Calculated properties

ZrTi2Si3O12 (P1) by PBEsol0 (remark: doubtful: it includes the strain energy of another functional's geometry) → energy relative to the composition-weighted average of TiSiO₄ and ZrSiO₄ in their P2 forms -2.326 meV/atom